First-principles data

| compound | space group | case | method | remark | minimum anti-site pair energy [eV] |
|---|---|---|---|---|---|
| MgWN2 | P-6m2 | elements: metals | r2SCAN | - | 5.67 |
| Sr7Pb2Ta2N6 | C2 | elements: metals | r2SCAN+rVV10 | - | 3.41 |
| RaHfS3 | I4/mcm | - | r2SCAN+rVV10 | - | 5.67 |
| CsPaS3 | Pm-3m | elements: metals | r2SCAN+rVV10 | - | 4.51 |
| Ac2AsP | P63/mmc | elements: metals | r2SCAN+rVV10 | another defect is cheaper | 8.78 |
| BaSrTi2O6 | I4mm | - | r2SCAN | - | -0.14 |